First-principles data

RPBE//r2SCAN+rVV10 run on S-covered Mo(110) at a coverage of 1.2 S atoms/nm², starting from the clean surface, reaction S(g) → S(surface), 0.84 nm² surface cell (remark: r2SCAN+rVV10 missed its lab check) finished: mean reaction energy (from zero up to this coverage) = -5.62 eV
HSE06 run on a Si vacancy near the interface of SiO2 on Si0.75Ge0.25(001) strained to Si, 0.6 Å into the Si0.75Ge0.25 from interface 2, at a site bonded to 2 O + 2 Si (remark: one site in one model; one charge is only metastable; includes a wider rearrangement of the stack; not converged with the cell's size; this method missed its lab check; includes rebonding) finished: mass-weighted displacement ΔQ between the charge states (0/-2) = 7.7 amu^½ Å
ωB97M-V/SMD//B3LYP-D4 with no outer waters run on Cu(C3H6NO3)(H2O)4⁺ (aq), octahedral, doublet, ligand bound by 1 amine N and 1 carboxyl O, protonated at alcohol O; ligand, in any protonation state: L-serinate finished: intrinsic atomic orbital charge on Cu = 1.40 e, intrinsic atomic orbital charge on the L-serinate ligand = -0.60 e, mean intrinsic atomic orbital charge per water ligand = 0.05 e, intrinsic atomic orbital charge on the most positive H = 0.438 e, spin population on Cu = 0.74
transition-state theory on HSE06-D3(BJ)//r2SCAN+rVV10 run on otherwise Cl-passivated Si(001)-2×1 surface with rebonded SB steps, reaction CH3* + H* → CH4(g) (recombinative desorption) at two neighbouring rebonded atoms at a step's foot (Ge-CH3 and Ge-H), 4.73 nm² surface cell (remark: r2SCAN+rVV10 missed its lab check on barriers; a state with two lone dangling bonds may have a lower, spin-polarized form) finished: log10 of the rate constant of crossing the barrier in s⁻¹ (400 °C) = -4.8, log10 of the rate constant of crossing the barrier in s⁻¹ (600 °C) = -0.7, log10 of the rate constant of crossing the barrier in s⁻¹ (800 °C) = 1.9, log10 of the rate constant of crossing the barrier in s⁻¹ (1000 °C) = 3.7
ωB97X-V run on transition state for the gas-phase silylation reaction WOCl4 + SiH4 → WO(SiH3)Cl3 + HCl, singlet-state reaction finished: W-Cl distance (breaking bond) = 2.70 Å, W-Cl Mayer bond order (breaking bond) = 0.50, H-Si distance (breaking bond) = 1.80 Å, H-Si Mayer bond order (breaking bond) = 0.32, W-Si distance (forming bond) = 2.82 Å, W-Si Mayer bond order (forming bond) = 0.56
r2SCAN+rVV10 run on a-SiO2 with 4.1 surface OH sites per nm², band of the O-H stretch of OH bonded to Si (one mode per cell) at the reacting site after the step O-H* + (O)2HfCl2* → (O)3HfCl* + HCl (earlier: HfCl4 binds at O-H and loses Cl as HCl, then the grafted group loses Cl as HCl to another O-H), cell area 1.5 nm² (remark: such values missed their lab check in r2SCAN+rVV10; one small patch, and a learned potential made the glass; the product may have lower forms) finished: harmonic wavenumber = 3852 cm-1, anharmonic wavenumber (Morse estimate) = 3668 cm-1, harmonic wavenumber with D in place of H = 2805 cm-1
scalar-relativistic r2SCAN run on isolated system of one neutral vanadium atom and one neutral ruthenium atom, lowest-energy electronic state found finished: energy of the next electron configuration found above the lowest (0.3 Å apart) = 0.09 eV, energy of the next electron configuration found above the lowest (0.4 Å apart) = 0.50 eV, energy of the next electron configuration found above the lowest (0.5 Å apart) = 0.07 eV, energy of the next electron configuration found above the lowest (0.6 Å apart) = 0.19 eV, energy of the next electron configuration found above the lowest (0.7 Å apart) = 0.69 eV, energy of the next electron configuration found above the lowest (0.8 Å apart) = 0.61 eV
HSE06-D3(BJ)//r2SCAN+rVV10 run on GaN(10-10) with each topmost Ga capped by one OH and each topmost N by one H, etch step *Ga + *OH + HI(g) → *Ga-I + H2O(g) (HI turning OH into H2O), 0.99 nm² surface cell (remark: not checked against measurements; a higher saddle may lie on the way; no saddle was found) finished: activation barrier (from the start of the path) = 0.30 eV, overall barrier (largest rise from any state to a later one, desorption included) = 0.30 eV